Fr2TeCl6 (Fm-3m), +2.4% biaxial strain in the (110) plane, other dimensions held / HSE06 / optical absorption threshold at 10 per micron 3.830 eV / R(589 nm) 9.595 % / 589 nm refractive index 1.898 / optical extinction coefficient at a wavelength of 589 nm 0.000 / 193 nm refractive index 2.126 / optical extinction coefficient at a wavelength of 193 nm 1.441